Formula	Case	Theory	Computed direct band gap [eV]
CdSc2Se4	two-dimensional (2D) nanosheet, bilayer, 0° twist, Se atop Se	PBE+D3(BJ)	1.403
MoTe2	sheet	HSEsol	1.650
WS2	two-dimensional (2D) nanosheet, bilayer, 0° twist, S atop S	HSE06@PBE	2.453
CdF2	two-dimensional (2D) nanosheet, bilayer, 0° twist, F atop F	HSE06	5.655